At the DFT (PBEsol) level, P-for-Ir substitution at the coincidence-site-lattice interface of IrAl(110) with O-terminated α-quartz SiO<sub>2</sub>(0001) (one solute atom per 1.27 nm², with SiO<sub>2</sub> strained 1.4% and -0.6% to fit a 10:6 surface-cell match at 0° rotation) (remark: not checked against measurements; an idealized interface, with no sites tried inside the SiO2; the partner has distorted) shows an energy change on moving the solute from a substitutional site in bulk IrAl to the most stable segregation site of -4.92 eV.
According to r2SCAN meta-GGA, Ni substituting for Al at the Σ5 (310)[001] symmetric tilt grain boundary in CsCl-type IrAl (substituting on the most open Al site, one solute atom per 0.85 nm²) (remark: not checked against measurements) has a solute binding energy relative to a substitutional site in bulk IrAl, negative if bound of 0.21 eV.